cesium rubidium sodium arsenide (CsRb2Na15As6) in P31m, trigonal by DFT-PBEsol → calculated electronic band gap 0.00 eV
strontium copper oxide (SrCu2O2) in I4_1/amd, tetragonal, selenium incorporated on the oxygen sublattice, 1 in 20 by DFT-PBEsol → ΔE_sub 2.41 eV
copper tantalum oxide (CuTa2O6) in P-1, triclinic, (001) surface plane, 17.8 Å film by hybrid DFT (HSE06) (remark: not the ground state) → nearest-neighbor distance averaged over all atoms 1.862 angstrom, extent of the slab's atomic coordinates along the surface normal 17.70 angstrom, minimum distance between any two atoms 1.775 angstrom
Ta3Mo in Immm, (010) surface, 9.2 Å film by DFT (r2SCAN) → D(E) averaged from about 0.2 eV below to about 0.2 eV above E_F 0.997 states/eV per atom
Mg3Cd2ZnTe6 in P-4m2, neutral Cd vacancy, 48-atom cell, from the pure elements by MACE-MPA-0+D3(BJ) (machine-learned potential) → energy of formation 1.57 eV
Ca-Mn-Bi compound CaMn2Bi2 in P2_1/m, monoclinic, (010) surface plane, 6.1 Å film by DFT-PBEsol (remark: not the ground state) → surface formation energy 0.83 J m⁻²
Cd4SeS2Te in Cm, monoclinic by PET-OMAD-S+D3(BJ) (machine-learned potential) → Voigt–Reuss–Hill shear modulus 14.11 GPa, E_Hill 39.02 GPa, highest zone-center phonon frequency of the computed cell 279.2 1/cm, alloy formation enthalpy from the Cm parent compounds Cd4Se3Te and Cd4S3Te 0.405 meV atom⁻¹, Poisson's ratio (Hill) 0.383, aggregate compressional wave velocity V_P 3.654 km/s
Ca-La-In compound CaLa2In9 in P4/mmm, tetragonal, neutral lanthanum vacancy, 24-atom cell by r2SCAN+SOC → D(E) averaged from about 0.4 eV below to about 0.4 eV above E_F 0.514 states/eV per atom